DFT results

crystal	symmetry	case	functional	result	experiment
CsCu2Br3	Cmcm	+1% uniaxial strain along [010]	PBEsol	electron band mass 0.31 m_e	-
ordered GaSe₀.₅S₀.₅	-	two-dimensional (2D) nanosheet	PBE+SOC	electron band mass 0.20 m_e	-
In₅AlP₆	Cm	-2% uniaxial strain along [001]	MACE-MPA-0 (machine-learned potential)	energy difference ΔE with respect to the unstrained lattice 2.858 meV atom⁻¹; longitudinal stress in uniaxial tension (+) or compression (−) -1.801 GPa	-
BaTiO3	Amm2	-	HSE06	calculated lowest direct bandgap 4.403 eV	BaTiO3 (P4mm): smallest direct gap = 3.05 eV (298 K, optical absorption)